Computed values

Task: estimate the PBEsol on rescaled r2SCAN geometries result for the Mo_Cu-O_i pair in Cu [Fm$\bar{3}$m] (108-site cell, d$_{pair}$ = 4.12 Å, 1 host neighbor in common, CN(O–Cu) = 6) (remark: not checked against measurements).
Answer: E$_{b}$ (positive if bound) 0.055 eV

Q: What does HSE06+rVV10 on r2SCAN+rVV10 geometries give for single Pd atom on suspended graphene with one C vacancy and N substituted at all 3 rim sites (remark: the same calculation in r2SCAN+rVV10 missed its lab check)?
A: The −ΔE$_{ads}$ at the most stable site, relative to the free atom is 2.59 eV, the transition-state energy for penetration relative to the free atom is 0.48 eV, the ΔE$_{min}$ (ref. adatom on pristine sheet) is -1.40 eV and the energy relative to an adatom on the pristine sheet at the transition state for passing through is 1.67 eV.

Task: estimate the r²SCAN result for the defect pair of interstitial hydrogen and off-center fluorine substituting for aluminum in Al [Fm$\bar{3}$m] (108-site supercell, pair separation 2.15 Å, 1 common host neighbor, F coordinated by 3 Al and H by 3 Al) (remark: not checked against measurements; may include binding to the vacancy beside F; the interaction reaches far, so further shells and periodic images may matter).
Answer: E$_{b}$ (positive if bound) 0.376 eV

Task: estimate the RPBE on r2SCAN+rVV10 geometries result for an Pb adatom on suspended graphene with a double vacancy in which 4 of the edge carbons are substituted by N (remark: the same calculation in r2SCAN+rVV10 missed its lab check).
Answer: −ΔE$_{ads}$ at the most stable site, relative to the free atom 3.68 eV, transition-state energy for penetration relative to the free atom 1.00 eV, ΔE$_{min}$ (ref. adatom on pristine sheet) -3.71 eV and energy relative to an adatom on the pristine sheet at the transition state for passing through 0.97 eV

Task: estimate the rev-vdW-DF2 on r2SCAN+rVV10 geometries result for single Cr atom on a pristine 2D GaSe sheet, one monolayer thick and freestanding (remark: the same calculation in r2SCAN+rVV10 missed its lab check).
Answer: −ΔE$_{ads}$ at the most stable site, relative to the free atom 1.60 eV and transition-state energy for penetration relative to the free atom -0.62 eV

Task: estimate the rev-vdW-DF2 on r2SCAN+rVV10 geometries result for one Sc atom on free-standing monolayer 1T-PtSe2 with one Se vacancy in the upper face (remark: the same calculation in r2SCAN+rVV10 missed its lab check; a lower state that displaces an atom of the sheet isn't counted).
Answer: −ΔE$_{ads}$ at the most stable site, relative to the free atom 5.99 eV and ΔE$_{min}$ (ref. adatom on pristine sheet) -1.75 eV

Q: What does RPBE on r2SCAN+rVV10 geometries give for one iridium atom on an unsupported 1H-MoS$_{2}$ monolayer with two neighbouring columns of sulfur removed (remark: the same calculation in r2SCAN+rVV10 missed its lab check)?
A: The −ΔE$_{ads}$ at the most stable site, relative to the free atom is 4.59 eV, the transition-state energy for penetration relative to the free atom is -3.72 eV, the ΔE$_{min}$ (ref. adatom on pristine sheet) is -2.15 eV and the energy relative to an adatom on the pristine sheet at the transition state for passing through is -1.28 eV.

Task: estimate the r2SCAN+rVV10 result for Cu (single atom) / free-standing pristine 1L 1H-WSe$_{2}$ (remark: this method missed its lab check).
Answer: −ΔE$_{ads}$ at the most stable site, relative to the free atom 1.32 eV, transition-state energy for penetration relative to the free atom 0.85 eV, formation energy at the most stable site, referenced to bulk Cu 2.81 eV and saddle-point energy for Cu permeation through the sheet, relative to bulk Cu 4.99 eV

Q: What does PBEsol on rescaled r2SCAN geometries give for the interstitial N-N pair in Ir [Fm$\bar{3}$m] (108-atom host supercell) (remark: not checked against measurements; the interaction reaches far, so further shells and periodic images may matter)?
A: The E$_{b}$ of the most stable configuration found (E$_{b}$ > 0 for attraction) is 0.301 eV.

Q: What does HSE06+rVV10 on r2SCAN+rVV10 geometries give for Ti single atom + V_Te(top) + V_Te(bottom), same column, in free-standing 1H-MoTe$_{2}$ monolayer (remark: the same calculation in r2SCAN+rVV10 missed its lab check)?
A: The −ΔE$_{ads}$ at the most stable site, relative to the free atom is 4.71 eV, the transition-state energy for penetration relative to the free atom is -3.77 eV, the ΔE$_{min}$ (ref. adatom on pristine sheet) is -2.88 eV and the energy relative to an adatom on the pristine sheet at the transition state for passing through is -1.94 eV.

Task: estimate the r2SCAN+rVV10 result for one Zr atom on free-standing graphene with a four-atom hole (one C and its three neighbours) whose 6 rim atoms each carry one H (remark: this method missed its lab check).
Answer: −ΔE$_{ads}$ at the most stable site, relative to the free atom 3.63 eV, transition-state energy for penetration relative to the free atom -3.33 eV, formation energy at the most stable site, referenced to bulk Zr 2.33 eV, saddle-point energy for Zr permeation through the sheet, relative to bulk Zr 2.62 eV, ΔE$_{min}$ (ref. adatom on pristine sheet) -1.77 eV and energy relative to an adatom on the pristine sheet at the transition state for passing through -1.47 eV

Task: estimate the RPBE on r2SCAN+rVV10 geometries result for one Zn atom on free-standing monolayer h-BN with a six-atom hole (one ring) (remark: the same calculation in r2SCAN+rVV10 missed its lab check).
Answer: −ΔE$_{ads}$ at the most stable site, relative to the free atom 1.66 eV and ΔE$_{min}$ (ref. adatom on pristine sheet) -1.76 eV